Calculated properties

| Compound | Space group | System | Theory | Refractive index n at 589 nm with electron-hole interaction |
|---|---|---|---|---|
| Ba3OSe2 | P-3m1 | - | HSE06+BSE | 2.575 |
| K2Mg2Si2O7 | P-31m | - | HSE06+BSE | 1.751 |
| MgInAlO4 | R3m | -1% uniaxial strain along [0001] | HSE06+BSE | 1.894 |
| YGaSi2O7 | C2 | - | HSE06+BSE | 1.857 |
| HfSnGe2O8 | Cm | - | HSE06+BSE | 1.993 |
| BaPbHf2O6 | Cm | - | HSE06+BSE | 2.229 |
| ordered Al1.5Ga0.5O3 | Pc | - | HSE06+BSE | 1.919 |
| Sr2HfSnO6 | C2/m | on the lattice of Sr2TiSnO6 | HSE06+BSE | 2.056 |